DFT results

Ge12KPt4(100) (space group Im-3)
functional: r²SCAN
work function: 4.37 eV

FeAl (space group Imma), (101) surface
functional: r²SCAN
work function: 4.20 eV

N5Th4Ti(110) (space group Immm)
functional: r²SCAN
work function: 2.31 eV

PdCu6Au5 (space group P4/mmm), (106) surface
functional: r²SCAN
work function: 4.94 eV

GaPbPt4Y2(01-11) (space group P-3m1)
functional: GGA-PBEsol
work function: 3.34 eV

Ga3Ni2Pt(0001) (space group P6/mmm), spin polarisation off
functional: r²SCAN
work function: 4.43 eV

C9La(0001) (space group P-3m1)
functional: r²SCAN+D4
work function: 3.72 eV

InAlO2 (space group R-3m), (0001) surface
functional: r²SCAN
work function: 3.88 eV